Calculated properties

At the r2SCAN level, a Zn_Pt center (4-fold site) in Pd3Pt2NiGe3 (space group Pm, No. 6) (1 of 8 replaced) shows a ΔE_sub of 0.97 eV.
At the optB88-vdW level, Pd substituting for Ni in LaNiP (space group P63/mmc) (1 in 12) (remark: doubtful: it includes the strain energy of another functional's geometry) shows a ΔE_sub of -0.45 eV.
At the HISS level, MgCd2Hg2Te5 (space group Cm, No. 8) shows a calculated widest band gap in the vicinity of the Fermi level of 1.469 eV and a calculated HOMO-LUMO gap of 1.469 eV.
At the r2SCAN level, the (100) facet of ZrNiCuSi2 (space group I-4m2, No. 119) (film thickness 5.6 Å) shows a near-Fermi-level density of states (DOS, window half-width ≈ 0.2 eV) of 0.875 states/eV per atom.
According to r2SCAN, ZrTaIr2 (space group P4/mmm, No. 123) has an a of 2.990 Å, a cell length c of 7.526 Å, a ρ of 16.21 g/cm^3, a mean nearest-neighbour (NN) spacing of 2.778 Å and a shortest interatomic distance of 2.723 Å.
According to HSE06, the (100) facet of ScSbTe (space group I4/mmm, No. 139) (film thickness 4.1 Å) has an EA of 3.98 eV.
At the HSE06 level, Zn substituting for Al (site 3 of 8) in Ti2TaMoAl8 (space group Pmm2) (1 in 16) (remark: doubtful: it includes the strain energy of another functional's geometry) shows a ΔE_sub of 0.40 eV.
At the PBEsol level, Au8Ag3 (space group C2/m, No. 12) shows a Θ_D (elastic) of 174.8 K.
According to LDA, the (100) surface of BaAg2GaGe (space group P4/nmm) (9.1 Å film) has a near-Fermi-level density of states (DOS, window half-width ≈ 0.2 eV) of 0.586 states/eV per atom.
At the r²SCAN+rVV10 level, the (0001) facet of Co3Ga4 (space group R-3m, No. 166) (film thickness 12.8 Å) shows a surface energy γ of 1.76 J/m^2.
At the r2SCAN level, Sr2RuNiSi2 (space group P-4m2) shows an a of 3.991 Å, a cell length c of 9.058 Å, a ρ of 4.501 g/cm^3, a mean nearest-neighbour (NN) spacing of 2.625 Å and an avg. distance from Ni to its 4 NNs of 2.331 Å.
At the HSE06 level, a neutral N interstitial in RuPtO4 (space group P21/c) (24-atom cell) shows a near-Fermi-level density of states (DOS, window half-width ≈ 0.4 eV) of 0.173 states/eV per atom.
According to r²SCAN+SOC, the (010) facet of LaIrAl (space group Pnma, No. 62) (film thickness 4.2 Å) has a calculated bandgap of 0.00 eV.
According to r²SCAN+SOC, a Zn_Ge center in Sr2Ir2GaGe (space group P4mm, No. 99) (1 of 4 replaced) has a near-Fermi-level density of states (DOS, window half-width ≈ 0.4 eV) of 0.405 states/eV per atom.
At the mBEEF level, Ca2Mg2Ag5Au3In4 (space group Cm, No. 8) (remark: doubtful: it includes the strain energy of another functional's geometry) shows an energy relative to the composition-weighted average of CaMgAu4In2 and CaMgAg4In2 in their R-3m forms of -6.966 meV/atom.
According to r²SCAN+D3(BJ), the (001) facet of Cu2HfSSe2 (space group C2/m, No. 12) (film thickness 19.9 Å) has a calculated direct gap E_g,dir of 0.836 eV.
According to MS-B86bl, a neutral Vac_C center (site 4 of 4) in Ti5V3C4 (space group Cm, No. 8) (supercell of 36 atoms) has a near-Fermi-level density of states (DOS, window half-width ≈ 0.4 eV) of 0.758 states/eV per atom.
According to PBEsol, a neutral Al vacancy (site 1 of 5) in InAl7N8 (space group Cm) (32-atom cell, from the pure elements) (remark: doubtful) has an E_f of 9.00 eV.
At the HSE06 level, molybdenum(IV) telluride (space group P-6m2, No. 187) (remark: doubtful) shows an average electron effective mass of 0.57 m_0.
According to HSE06, the (110) surface of Ba2Zn (space group I4/mmm) (5.7 Å film) has a near-Fermi-level density of states (DOS, window half-width ≈ 0.2 eV) of 1.048 states/eV per atom.
According to r2SCAN, the (110) surface of Co2Hf3Si4 (space group C2/m) (14.2 Å film) has a mean nearest-neighbour (NN) spacing of 2.368 Å, a distance between the top and bottom atomic planes of the slab of 12.99 Å and a shortest interatomic distance of 2.160 Å.
At the HSE06 level, the (100) facet of Ca2Pd6Sb (space group C2/m, No. 12) (film thickness 14.2 Å) shows a workfunction of 3.81 eV.
According to PET-OMAD-S (machine-learned potential), TaSi2C3 (space group I-4m2, No. 119) has a mean atomic volume of 11.6 Å3/atom.
According to optB86b-vdW, Bi2PoSe2 (space group R3m, No. 160) has an average electron effective mass of 0.21 m_0.
At the r2SCAN level, Mg4Sc3Ag (space group P4/mmm, No. 123) shows a mean atomic volume of 21.9 Å3/atom.
At the evGW0@r²SCAN level, Rb2TlFeO4 (space group I-4) (remark: not the ground state) shows a calculated bandgap of 1.68 eV.
At the r2SCAN level, Ti4GaC2S (space group P-6m2, No. 187) shows a near-Fermi-level density of states (DOS, window half-width ≈ 0.2 eV) of 0.275 states/eV per atom.
According to r²SCAN+D3(BJ)-ATM+SOC, a P_As center in CaTaAs2 (space group R-3m, No. 166) (1 of 14 replaced) (remark: doubtful: it includes the strain energy of another functional's geometry) has a ΔE_sub of -0.38 eV.
At the PBEsol level, Ti4Ta3NbC8 (space group P-1, No. 2) shows a near-Fermi-level density of states (DOS, window half-width ≈ 0.4 eV) of 0.298 states/eV per atom.
At the HSE06 level, Sr2Pt4Al3Si (space group C222, No. 21) shows a near-Fermi-level density of states (DOS, window half-width ≈ 0.4 eV) of 0.411 states/eV per atom.
At the PET-OMat-S (machine-learned potential) level, Ca2CdAg (space group P4/mmm, No. 123) shows a mean atomic volume of 27.3 Å3/atom.
According to r2SCAN, a neutral V_Cl center in caesium silver iron chloride (space group Fm-3m, No. 225) (supercell of 40 atoms) (remark: not the ground state) has a mean radial displacement of the defect's first coordination shell (positive outward) of 0.107 Å and a maximum change in position of a host atom of 0.247 Å.